DFT results

Within r2SCAN meta-GGA, interstitial Re (Re_i) diffusion in ditantalum carbide (Ta2C) (P-3m1) is found to have a q_Bader(Re) at the transition state of -0.99 e, a μ(Re) at the transition state of 0 Bohr magnetons, a transition-state relaxation volume of 24.3 Å3, a minimum Re-C distance at the transition state of 2.07 Å and a minimum Re-Ta distance at the transition state of 2.24 Å.
Re on Ta's site in amorphous Ta39Al14N47 (mean over sites) was studied in r2SCAN meta-GGA (remark: a learned potential made the glass), where its Re Bader charge equals 0.56 e, its Bader volume of Re equals 16.5 Å3, its m_Re equals 0 Bohr magnetons and its first-neighbour distance of the Re atom equals 2.06 Å.